First-principles data

With DFT (PBEsol), we obtain for Au2Al [P2_1/m] a lowest q = 0 optical phonon frequency ν_opt (minus sign if imaginary) of 51.25 1/cm.
With HSE06 hybrid DFT, we obtain for Hg3NCl3 [Pm] a formation energy from the elements of -0.14 eV/atom.
Calculations on ordered Si0.125Ge0.875 [P-4m2] with Tersoff (force field) yield an atomic volume of 22.3 Å^3/atom.
With PET-MAD-S 1.6 (machine-learned potential), we obtain for Ti3SiN2 [P63/mmc] a C44 of 161.7 GPa, a ν_VRH of 0.237, a longitudinal sound speed in the polycrystalline material of 8.555 km/s, an isotropic aggregate V_S of 5.021 km/s and a θ_D from the mean sound velocity of 736.5 K.
With DFT (PBEsol), we obtain for Ba2ZrTiN4 [P4mm] (remark: without LO-TO splitting) a highest Γ-point phonon frequency of 768 1/cm.
Calculations on TaRuPtPd [Pmmm] with DFT (PBEsol) yield a formation energy from the elements of -0.50 eV/atom.
With r2SCAN meta-GGA, we obtain for SrCaPb2TeS3 [Pm] (keeping the SrCaSn2TeS3 lattice) an average nearest-neighbor distance of 2.880 angstrom and a ⟨d_NN⟩ (Pb site, 6-fold coordination) of 3.132 angstrom.
With HSE06 hybrid DFT, we obtain for In2SSe2 [Cm] a calculated band gap of 1.16 eV.
With DSH+SOC, we obtain for NaAgHgGeSSe3 [P1] a calculated lowest direct band-gap energy E_dir of 1.607 eV.
With DFT (PBEsol), we obtain for Cu3NiAl8 [Pm-3m] a bulk modulus B_0 of 108 GPa.
Calculations on CsVP2 [Fd-3m] with r2SCAN meta-GGA yield an atomic volume of 32.4 Å^3/atom.
With MACE-MPA-0 (machine-learned potential), we obtain for HfTeH2 [Pmn21] a lowest q = 0 optical phonon frequency ν_opt (minus sign if imaginary) of 52.08 1/cm.